Formula; Space group; Theory; Result
tin(II) bromide iodide; P3m1; r²SCAN+rVV10 shifted to the HSE06 gap; "refractive index perpendicular to the c axis at 589 nm 2.75; real part of the refractive index for E ∥ c at 589 nm 2.64"
Sc6P2N; P21/c; r2SCAN meta-GGA; "reflectance (λ = 450 nm) 29 %; reflectance (λ = 550 nm) 36 %; reflectance (λ = 633 nm) 40 %; reflectance (λ = 650 nm) 41 %"